orthorhombic Dy2CuO4 in Cmce
functional: r2SCAN meta-GGA
remark: 4f moments left out
max. atomic moment: 0.49 μB
saturation magnetization: 0.00 T
energy gain of the FM state over the most stable alternative spin configuration: -99 meV per magnetic atom

monoclinic YCuS2 in P2_1/c
functional: HSE06 hybrid DFT
theoretical bandgap: 2.3 eV

tetragonal KAcTc2O6 in P4/mmm
functional: r²SCAN+rVV10
mean atomic volume: 13 Å3/atom

orthorhombic Hf3Ni2Ir3B2 in Pbam
functional: r2SCAN meta-GGA
max. atomic moment: 0.37 μB
saturation magnetization: 0.10 T
absolute spin polarisation at the Fermi level: 19 %
energy gain of the FM state over the most stable alternative spin configuration: 8 meV per magnetic atom

monoclinic NbVSe4 in P2/m
functional: r2SCAN meta-GGA
formation enthalpy: -0.9 eV atom⁻¹

trigonal CoThI6 in P-31c
functional: r²SCAN+U+rVV10
formation enthalpy: -0.9 eV atom⁻¹

MgCdSiS4 in I-4
functional: r²SCAN+rVV10
crystal density: 3.13 g/cm3
formation energy ΔEcp relative to the most competing phases: 58 meV/atom
cohesion energy: 3.90 eV atom⁻¹

orthorhombic KOsO2(OH)2 in C222_1
functional: r2SCAN meta-GGA
crystal density: 5.87 g/cm3
formation energy ΔEcp relative to the most competing phases: 47 meV/atom
cohesion energy: 4.39 eV atom⁻¹